Simulation summary

- wurtzite GaN (P63mc), Be on Ga's site next to Fe on Ga's site, charge 0, spin 3, about C1 symmetry, nucleus: Ga with 4 N at 1.93 to 1.95 Å, 3.16 Å from the atom with the most spin: PBEsol on HSE06 geometries (remark: a state with opposed spins is lower; not HSE06's ground state; not a gapped ground state in this method) quadrupole coupling eQVzz/h of ⁶⁹Ga 11.2 MHz, net spin on the atom (in its Voronoi cell) 0.012 electrons